1. CrCs2Se2 [Ibam, no. 72]: r2SCAN+rVV10 ΔEf -1.11 eV/atom
2. Tc2CaCAs [Cmcm, no. 63]: the learned potential PET-MAD, at its own relaxed structure and not DFT's volume after relaxation with a machine-learning potential only 15.86 A^3/atom, ML-potential formation energy at its own relaxed geometry -0.389 eV/atom, energy relative to competing phases after MLIP-only relaxation 161 meV atom⁻¹
3. cubic antiperovskite PbSr3N: PBE ΔEf -0.59 eV/atom
4. MoTc [Pm-3m]: r2SCAN calculated bandgap 0.00 eV; vs measured: Mo0.5Tc0.5 (alloy): band gap 0 eV (a metal, no gap)